Br/Al(111) at a coverage of 3.6 atoms/nm², recoil ejection of AlBr from the surface, outward-normal kick to the whole AlBr group incl. shared ligands, 9 Al-Al and 1 Br-Al bonds to the surface, Al 2.66 Å below the highest atom, 0.83 nm² cell, 0 K, single trajectory at 3.212 eV recoil
functional: r2SCAN molecular dynamics
kinetic energy of the AlBr along the normal (at 23.01 fs): 2.92 eV
kinetic energy of the AlBr along the normal (at 44.76 fs): 2.55 eV
kinetic energy of the AlBr along the normal (at 70.07 fs): 2.05 eV
kinetic energy of the AlBr along the normal (at 97.34 fs): 1.43 eV
kinetic energy of the AlBr along the normal (at 132.4 fs): 0.81 eV
kinetic energy of the AlBr along the normal (at 183.05 fs): 0.34 eV